3C-SiC (F-43m), interstitial Mg, charge +2, no free-carrier scattering, 1e20 defects/cm³ by r²SCAN + T-matrix and Boltzmann transport (remark: this method missed its lab check on dopants that give free carriers; the defect's scattering is probably a little low; may not be converged in the phonon mesh) -> LTC at 300 K with the defect modelled as massless and altering only the interatomic force constants 308 W/(m K)